Simulation summary

Formula  System  Method  Remark  Intensity-weighted band centre (harmonic) [1/cm]
OH-terminated amorphous SiO2 (4.1 OH nm⁻²)  band of the antisymmetric deformation of CH3 bonded to C (mixed with the scissor of CH2 bonded to C and N; 3 modes per cell) at the reacting site after the step (O)2Hf(NEtMe)2* + H2O → (O)2Hf(NEtMe)(OH)* + HNEtMe (earlier: Hf(NEtMe)4 binds at O-H and loses NEtMe as HNEtMe, then the grafted group loses NEtMe as HNEtMe to another O-H), 1.5 nm² per periodic cell  rev-vdW-DF2  such values missed their lab check in r2SCAN+rVV10; one small patch, and a learned potential made the glass; the product may have lower forms  1438